Computed values

Calculations on the gas-phase reaction TiCl2(OiPr)2 → TiCl2(OiPr) + OiPr with PBE0-D3(BJ) yield a length of the Ti-O bond to the dissociating ligand before dissociation of 1.748 angstrom, a total bond order to the leaving ligand (Wiberg-Mayer analysis) of 1.13, a relaxed bond stiffness (inverse compliance) of the bond being cleaved of 401 N/m, a Bader charge of the leaving ligand in the reactant of -0.48 e and a bond snapping energy (electronic, unrelaxed fragments) of 434 kJ/mol. Calculations on the reaction Si-CH3 + H2O → Si-OH + CH4 of one molecule with one Si-CH3 bond in methylated silica glass (SiCOH) with equal numbers of methyl groups and Si atoms (simulation cell Si22C22O33H66) (a single 1.84 Å bond, picked for its low TS energy, between the attacked Si (bound to 3 O, 1 C) and the leaving C (bound to 3 H, 1 Si, angles to the bond 111°, 111°, 112°)) with rev-vdW-DF2 on r2SCAN+rVV10 geometries (remark: not checked against measurements; the glass is a bond-switching model) yield an energy of the pre-reaction complex relative to the gas-phase molecule and the bare glass of -0.37 eV. With r2SCAN ΔSCF, we obtain for an O atom (neighbours In at 2.04 Å (which has 5 O), In at 2.06 Å (6 O), In at 2.09 Å (5 O)) in a-In2O3 (quenched structure 2, no defects) (remark: not checked against measurements; a learned potential made the glass) an oxygen 1s core-level binding energy minus its mean value in the film without defects of -0.24 eV. Calculations on gaseous Co(CO)(NO)⁻ (doublet, anion of: carbonyl(nitrosyl)cobalt) with ωB97X-D3(BJ) yield a d(Co–C) of 1.710 angstrom, a d(Co–N) of 1.794 angstrom and a bond angle ∠(C–Co–N) of 180 degrees. Calculations on the B-H pair (B_Si–H_i) in sinoite (Si2N2O) (lowest-energy configuration for each charge state) with HSE (remark: not checked against measurements) yield a (+1/0) defect level above the top of the valence band of 0.12 eV, a dε(+1/0)/dP, referenced to the VBM of 57 meV/GPa and a d[EC − ε(+1/0)]/dP of 1 meV/GPa. Calculations on a full inhibitor layer of (dimethylamino)trimethylsilane (bound by SiMe3(NMe2) + H* → SiC3H9* + C2H7N) on amorphous HfO2 surface bearing 6.7 OH groups per nm² (lateral cell area 1.19 nm², 2.5 molecules per square nanometre) with ωB97M-V//r2SCAN+rVV10 (remark: r2SCAN+rVV10 missed its lab check on layers' densities and losses; one patch of a glass that a learned potential made; sensitive to the site) yield a mean ΔE_rxn per molecule of -0.96 eV and an adsorption reaction energy of the weakest-bound molecule in the layer (negative = exothermic) of -0.81 eV. With HSEsol, we obtain for F on O's site next to a vacancy of Mg in MgO (Fm-3m) (in its lowest form at each charge) (remark: not checked against measurements) a defect relaxation volume for q = 0 of 1.6 Å^3. With r2SCAN+rVV10//rev-vdW-DF2, we obtain for the dissociation of C2H5* into C2H4* and H* on the Al-terminated RuAl(100) surface precovered with 9.3 Al atoms/nm² (A = 1.07 nm²) (remark: the same calculation in rev-vdW-DF2 missed its lab check on clean surfaces' barriers) a transition-state energy relative to the adsorbed reactant of 1.53 eV, a reverse activation barrier from the separately adsorbed products of 1.19 eV and a ΔEa,app (covered − clean), with gas-phase reference states of 0.11 eV.